Simulation summary

With r2SCAN, we obtain for a (100)-oriented surface of CsCl-type HfOs a work function of 3.34 eV. With r2SCAN, we obtain for a (311)-oriented surface of Zr4Cu2In5 (space group C2/m, No. 12) a work function of 4.07 eV. Calculations on a (100)-oriented surface of PdGeTe4 (space group P2/m, No. 10) with r2SCAN+rVV10 yield a work function of 4.94 eV. Calculations on a (100)-oriented surface of Cu2PS4 (space group I-42m, No. 121) with r2SCAN yield a work function of 5.98 eV. With r2SCAN, we obtain for a (101)-oriented surface of HfZrSb (space group Pnma, No. 62) a work function of 3.78 eV. With r2SCAN, we obtain for a (010)-oriented surface of Zr3CBi (space group Cmcm, No. 63) a work function of 4.11 eV. Calculations on a (30-2)-oriented surface of Y2Mo3Si4 (space group P21/c, No. 14) with r2SCAN yield a work function of 3.71 eV. With r2SCAN, we obtain for a (211)-oriented surface of TaNb2Si2 (space group P4/mbm, No. 127) a work function of 4.26 eV. Calculations on the (102) surface of KCu4S3 (space group P4/mmm) with r2SCAN yield a work function of 4.65 eV. Calculations on a (131)-oriented surface of Ba3CuGa2 (space group C2/c, No. 15) with PBEsol yield a work function of 2.71 eV. Calculations on the (11-2) surface of MgNiSi2 (space group P21/m) (no spin) with r2SCAN yield a work function of 4.31 eV. With r2SCAN, we obtain for the (131) surface of BaPdAs2 (space group Cmcm) a work function of 3.58 eV. With r2SCAN, we obtain for a (01-12)-oriented surface of Y2Pt3Cu (space group R-3m, No. 166) a work function of 3.67 eV. Calculations on a (001)-oriented surface of lanthanum antimonide (space group P4/mmm, No. 123) with r2SCAN+rVV10 yield a work function of 3.96 eV. With PBEsol, we obtain for a (112)-oriented surface of YPd2Si2 (space group I4/mmm, No. 139) a work function of 4.38 eV. Calculations on a (112)-oriented surface of NbNiAs (space group Pnma, No. 62) (ISPIN = 1) with r2SCAN+rVV10 yield a work function of 4.57 eV.